Calculated properties

Within RPBE//rev-vdW-DF2, the reaction MoH2(EtCp)2* → MoH2(cyclo[C(CH2CH2)CHCHCHCH])(EtCp)* + H* on Mo(110) (remark: an adsorbate's ring lies on the surface, and has nearly left its metal; it probably has a faster way to split) is found to have a forward barrier E$_{a}$,fwd, referenced to the adsorbed reactant of 1.02 eV. Within rev-vdW-DF2, the reaction Ir(EtCp)(cod)* → Ir(cyclo[C(CHCH3)CHCHCHCH])(cod)* + H* on Ir(211) precovered with 1.1 (EtCp) per nm² (1.82 nm² cell, cod: 1,5-cyclooctadiene) (remark: this method missed its lab check on clean surfaces' barriers; the layer rearranges into a higher form than its reference, and a lower one may exist; an adsorbate's ring lies on the surface, and has nearly left its metal; the search may have missed a lower arrangement of the layer) is found to have a forward barrier E$_{a}$,fwd, referenced to the adsorbed reactant of 0.75 eV. Within rev-vdW-DF2, the reaction Ru(CH2CHCHCH2)(PhEt)* → Ru(CH2CHCHCH2)* + PhEt* on Ru(0001) precovered with 3.8 NH per nm² (1.59 nm² cell, PhEt: ethylbenzene) (remark: this method missed its lab check on clean surfaces' barriers; a bond is so stretched that an adsorbate may be little more than its pieces) is found to have a forward barrier E$_{a}$,fwd, referenced to the adsorbed reactant of 0.27 eV. the reaction Rh(EtCp)(CO)2* → Rh(EtCp)(CO)* + CO* on Rh(111) precovered with 7.6 CO per nm² (periodic surface cell of 1.57 square nanometres) was studied in RPBE//rev-vdW-DF2, where its forward barrier E$_{a}$,fwd, referenced to the adsorbed reactant equals 0.07 eV and its transition-state destabilization relative to the clean surface, both energies referenced to the gas (positive = less stable) equals 1.18 eV.